Computed values

formula & space group & theory & remark & formation energy per atom [eV per atom] & measured \\
\hline
Nb2Ru6B & Fm-3m & rVV10 & - & -0.28 & - \\
BaZnGa$_{2}$Al & I-4m2 & HSE06 & - & -0.41 & - \\
TiIr$_{2}$Cu & I4/mmm & PET-OMat-S (machine-learned potential) & - & -0.46 & - \\
La$_{2}$InGe & P4/mmm & HSE06 & - & -0.71 & - \\
CdHe$_{2}$TiF$_{6}$ & Fm-3m & PBEsol & - & -2.36 & - \\
KLiCdO$_{2}$ & P3m1 & RPA@r2SCAN & - & -1.51 & - \\
ZnSiO3 & Ibam & r2SCAN & - & -2.44 & ZnSiO3 (phase not stated): formation enthalpy = -306.95 kcal/mol (298 K) \\
RbCu$_{2}$VS$_{4}$ & Ama2 & optPBE-vdW & - & -0.97 & - \\
MgZr3N & Pm-3m & LAK & - & -0.77 & - \\
BaRhIrAl$_{2}$ & I-4m2 & PBEsol & - & -0.58 & - \\
ZrTiSi$_{2}$ & Pmc2$_{1}$ & TM & - & -0.97 & - \\
Mo3N & R-3c & r2SCAN & - & -0.21 & - \\
Pd8B3C & P422 & PBEsol & - & 0.10 & - \\
CrNi$_{2}$ & P6$_{3}$/mmc & LDA & - & 0.04 & - \\
CaVPt$_{2}$Sn & I-4m2 & r2SCAN+SOC & - & -0.59 & - \\
AgAlSeTe & Cc & r2SCAN & - & -0.58 & - \\
Hf$_{4}$TaW$_{3}$Si$_{4}$ & I-42m & r2SCAN & - & -0.58 & - \\
Sc3Ni2Ga & P4/mmm & WC & doubtful: it includes the strain energy of another functional's geometry & -0.56 & - \\
Y2C & P-3m1 & r2SCAN & - & -0.44 & - \\
Y$_{2}$Se$_{2}$Te & P-3m1 & PBEsol & - & -1.68 & - \\
HgS & P42/mnm & AM05 & - & -0.25 & HgS (α (cinnabar), P3121): formation enthalpy = -58.2 kJ/mol, or -0.302 eV/atom (298 K) \\
KYRuH6 & F-43m & revTPSS & - & -0.37 & - \\
Li3TaO4 & C2/m & r2SCAN+D3(BJ)-ATM & - & -2.69 & - \\
Sc2Al3AgSe8 & Imm2 & HSE06 & - & -1.21 & - \\